According to GGA-PBEsol, the (0001) facet of hexagonal In2 Se1 (space group #194) (thickness t = 11.3 Å) has a work function φ of 3.61 eV.

According to HISS, the (010) facet of orthorhombic Ge2 Si2 Ti5 W1 (space group #65) (thickness t = 6.5 Å) has a work function φ of 3.96 eV.

At the BEEF-vdW level, the (001) surface of ScGe2 (space group Cmcm) (3.8 Å film) shows a work function φ of 4.00 eV.

At the DFT-LDA level, the (110) facet of tetragonal Mg1 Pd2 Sc3 (space group #123) (thickness t = 11.9 Å) shows a work function φ of 3.80 eV.

At the GGA-PBEsol level, a thin (100)-oriented layer of Ge1 Ir1 La1 N1 (approximately 10 Å thick, indexed in the ordered unit cell, with Pd on the outermost Ir sites) shows a work function φ of 3.02 eV.

According to r²SCAN, the (100) facet of β-WB (thickness t = 7.9 Å) has a work function φ of 4.84 eV.

At the WC level, the (110) facet of tetragonal Au1 Ga2 La1 Pt1 (space group #129) (thickness t = 4.4 Å) shows a work function φ of 3.08 eV.

According to GGA-PBEsol, the (11-20) facet of millerite (NiS) (space group #160) (thickness t = 18.8 Å) has a work function φ of 5.25 eV.

According to DFT-LDA, the (100) facet of tetragonal Al1 Mg1 Pt2 (space group #139) (thickness t = 10.2 Å) has a work function φ of 4.70 eV.

According to rev-vdW-DF2, the (10-10) facet of hexagonal K1 Sb1 Sr1 (space group #194) (thickness t = 10.0 Å) has a work function φ of 3.68 eV.

At the r²SCAN level, the (0001) facet of hexagonal Li2 Si1 Zn1 (space group #194) (thickness t = 16.3 Å) (remark: doubtful) shows a work function φ of 2.22 eV.

At the HSE level, the (100) facet of orthorhombic Al3 Zr2 (space group #43) (thickness t = 7.2 Å) shows a work function φ of 3.84 eV.

At the GGA-PBEsol level, the (010) facet of orthorhombic Ga1 Ir3 Zn2 (space group #65) (thickness t = 19.1 Å) shows a work function φ of 5.14 eV.

At the GGA-PBEsol level, the (100) facet of tetragonal Al1 Ge1 Ta4 (space group #97) (thickness t = 6.2 Å) shows a work function φ of 3.98 eV.

According to r²SCAN, the (10-10) facet of trigonal ordered YPt2In0.5Ga0.5 (space group #164) (thickness t = 3.8 Å) has a work function φ of 3.66 eV.

According to HSE, the (110) facet of tetragonal ordered PdIn0.5Al0.5 (space group #123) (thickness t = 13.0 Å) (remark: doubtful) has a work function φ of 4.65 eV.